Tl2SrTa2O7 [C2/m] by r²SCAN with spin–orbit coupling => r2SCAN gap with the coupling 2.11 eV
HfTiTa2B4 [Pmm2] by r²SCAN => reflectance (450 nm) 44 %, reflectance (550 nm) 45 %, reflectance (633 nm) 50 %, reflectance (650 nm) 51 %